NaYO2 (space group C2/c), neutral H interstitial, 32-atom cell, from the pure elements | HSE06 (remark: doubtful: it includes the strain energy of another functional's geometry) | defect formation energy: 2.8 eV
tetragonal NbAlSr$_2$O$_6$ (space group I4/m, #87), neutral missing oxygen atom (site 1 of 2), pure-element reservoirs, 40-atom supercell | LDA (remark: doubtful: it includes the strain energy of another functional's geometry) | defect formation energy: 6.9 eV
tetragonal NbTaSe$_8$ (space group P422, #89), (100) facet, 11.8-Å-thick slab | PBEsol | E$_{vac}$ − E$_F$: 5.3 eV
Fe$_4$LuGe$_2$, slab model of the (100) surface, thickness ≈ 10 Å, Si substituted for the outermost Ge | r²SCAN (remark: doubtful) | E$_{vac}$ − E$_F$: 4.5 eV
PbSnSSe (space group P21/m), (010) surface, 6.3 Å film | TM | conduction band minimum below the vacuum level: 3.8 eV
Mo2SeTe3 (space group C2/m) | r²SCAN+rVV10 (remark: doubtful) | electron effective mass m*: 0.58 m_0
WRh5 (space group Amm2) | r²SCAN | E$_{form}$: -0.1 eV per atom
cubic MnCrV$_2$ (space group Fm-3m, #225) | HSE06 | density of states within about 0.4 eV of the Fermi energy: 0.538 states/eV per atom
orthorhombic Al$_3$NbTi$_2$ (space group Cmmm, #65), (100) facet, 9.9-Å-thick slab | PBEsol | calculated electronic band gap: 0.0 eV
hexagonal AlZrMg (space group P-62m, #189), (10-10) facet, 20.4-Å-thick slab | LDA (remark: doubtful: it includes the strain energy of another functional's geometry) | surface energy σ: 1.7 J m⁻²
cubic CoCaNaH$_6$ (space group F-43m, #216), neutral missing sodium atom, periodic cell with 36 atoms | HSE06 | calculated largest spacing between adjacent energy levels near the Fermi level: 2.682 eV | calculated electronic gap between occupied and empty levels: 0.000 eV | net spin magnetic moment per cell: 1 Bohr magnetons | max. atomic spin moment m$_s$: 0.307 Bohr magnetons
AlSr, slab model of the (11-20) surface, approximately 9 Å thick | N12 | density of states within about 0.2 eV of the Fermi energy: 1.064 states/eV per atom
trigonal Ca$_2$RaSb$_2$ (space group P-3m1, #164), (10-11) facet, 11.9-Å-thick slab | PBEsol | surface energy σ: 0.4 J m⁻²
monoclinic Ga$_2$LaSr (space group P2$_1$/m, #11), (010) facet, 4.3-Å-thick slab | PBEsol | surface energy σ: 0.9 J m⁻²
hexagonal AuCuO$_2$ (space group P6$_3$/mmc, #194), (10-10) facet, 12.9-Å-thick slab | r²SCAN+D4 | density of states within about 0.2 eV of the Fermi energy: 0.383 states/eV per atom | spin polarization around the Fermi energy: -0.29 % | max. atomic spin moment m$_s$: 0.906 Bohr magnetons
InAlPSb (space group R3m), Ge substituting for In (next to 4 Sb), 1 in 8 | r²SCAN+D3(BJ) | substitution energy E$_{sub}$: 0.8 eV